First-principles data

Within r2SCAN+rVV10, the reaction Sn* + 4 F* + NH3(g) → Sn vacancy + SnF3(NH2)(g) + HF(g) at a top Sn atom (originally bonded to 6 F) on SnF4(001) (1.65 nm² cell) (remark: this method missed its lab check on which materials etch) is found to have a ΔE_overall per atom removed of 4.89 eV. The reaction Al* + 3 F* + 3 Hacac(g) → Al vacancy + Al(acac)3(g) + 3 HF(g) at a top Al atom (originally bonded to 6 F) on 6-fold site of α-AlF3(01-12) (1.92 nm^2 surface supercell) was studied in rev-vdW-DF2//r2SCAN+rVV10 (remark: r2SCAN+rVV10 missed its lab check on which materials etch), where its ΔE_overall per atom removed equals 3.91 eV. The reaction Ga* + 3 F* + 3 H(Me2amd)(g) → Ga vacancy + Ga(Me2amd)3(g) + 3 HF(g) (Me2amd = N,N'-dimethylacetamidinate) at a top Ga atom (originally bonded to 6 F) on sixfold-coordinated site on GaF3(01-12) (2.01 nm^2 surface supercell) was studied in RPBE//r2SCAN+rVV10 (remark: r2SCAN+rVV10 missed its lab check on which materials etch), where its ΔE_overall per atom removed equals 2.88 eV. The reaction Hf* + 4 F* + 4 CH4(g) → Hf vacancy + Hf(CH3)4(g) + 4 HF(g) at a top Hf atom (originally bonded to 6 F) on HfF4(-111) (1.78 nm² cell) was studied in rev-vdW-DF2//r2SCAN+rVV10 (remark: r2SCAN+rVV10 missed its lab check on which materials etch), where its ΔE_overall per atom removed equals 11.97 eV. The reaction Zr* + 4 F* + 3 Sn(acac)2(g) → Zr vacancy + ZrF(acac)3(g) + 3 SnF(acac)(g) at a top Zr atom (originally bonded to 6 F; already out on the surface, 6.4 Å from its lattice site) on fluorinated monoclinic ZrO2(-111) surface at a F coverage of 18.0 nm⁻² (after surface restructuring, in a cell of 1.33 nm²) was studied in RPBE//r2SCAN+rVV10 (remark: r2SCAN+rVV10 missed its lab check on which materials etch; the surface has many rebuilt forms, and lower ones may exist; the surface is metastable, as it has a lower form), where its ΔE_overall per atom removed equals 0.26 eV.